DFT results

With PBEsol ΔSCF on r2SCAN+rVV10 geometries, we obtain for a Hf atom (in C4H12HfN2; bonded to 2 N, and to 4 O of the surface) of the adsorbed product of the step O-H* + O-Hf(NMe2)3* → (O)2Hf(NMe2)2* + HNMe2 (earlier: Hf(NMe2)4 binds at O-H and loses NMe2 as HNMe2) on hydroxylated (1̄11) face of monoclinic-phase HfO₂ bearing 2.3 terminal and 2.3 bridging OH groups per square nanometer (coverage 0.76 per nm²) (remark: its lab check passed, but had no case like this; the product may have lower forms; less sure for a transition metal in a compound) a binding energy offset of the hafnium 4f7/2 photoemission peak from the substrate's own peak of -0.93 eV.